Formula	Case	Functional	Remark	Average initial-state O 1s core-level binding energy shift relative to the same atoms in the defect-free structure [eV]
amorphous oxide of In and Ga in the atomic ratio 1:1	12 non-hydroxyl O atoms (those within 4 Å of the defect) at interstitial H (charge -1; as a hydroxyl; nearest metals Ga at 2.3 Å, Ga at 2.5 Å, In at 2.5 Å, In at 3.2 Å and In at 3.2 Å)	r2SCAN	not checked against measurements; a learned potential made the glass; metals trap two of the electrons, and in HSE06 such forms are almost never as stable as charge +1; includes a lasting rearrangement of the glass; without the cell's charged background, about 0.2 eV higher per unit of positive charge	-0.18
amorphous phase of In-Ga-Zn-O with 1:4:1 cation stoichiometry	12 non-hydroxyl O atoms (those within 4 Å of the defect) at interstitial H (charge -1; as a hydroxyl; nearest metals Ga at 2.5 Å, In at 2.7 Å, In at 2.8 Å, In at 3.2 Å and Ga at 3.2 Å)	r2SCAN	not checked against measurements; a learned potential made the glass; metals trap two of the electrons, and in HSE06 such forms are almost never as stable as charge +1; without the cell's charged background, about 0.2 eV higher per unit of positive charge	-0.09
amorphous phase of In-Ga-Zn-O with 1:1:2 cation stoichiometry	11 O atoms (those within 4 Å of the defect) at an O vacancy holding one H (charge +1; as H on metal; the missing O was bonded to 1 Ga and 3 Zn; nearest metals Zn at 1.8 Å, Zn at 1.8 Å, Zn at 2.2 Å, Ga at 2.7 Å and Zn at 3.3 Å)	r2SCAN	not checked against measurements; a learned potential made the glass; without the cell's charged background, about 0.2 eV higher per unit of positive charge	0.16
amorphous oxide of Ga and Zn in the atomic ratio 1:2	9 non-hydroxyl O atoms (those within 4 Å of the defect) at interstitial H (charge +1; as a hydroxyl; nearest metals Zn at 2.5 Å, Zn at 2.5 Å, Zn at 2.5 Å, Zn at 2.8 Å and Zn at 2.8 Å)	r2SCAN	not checked against measurements; a learned potential made the glass; without the cell's charged background, about 0.2 eV higher per unit of positive charge	0.09
amorphous oxide of Ga and Zn in the atomic ratio 5:1	12 O atoms (those within 4 Å of the defect) at interstitial H (charge -1; as H on metal; nearest metals Ga at 1.6 Å, Ga at 1.6 Å, Ga at 2.9 Å, Ga at 3.0 Å and Ga at 3.3 Å)	r2SCAN	not checked against measurements; a learned potential made the glass; usually not the lowest form at this charge; without the cell's charged background, about 0.2 eV higher per unit of positive charge	-0.14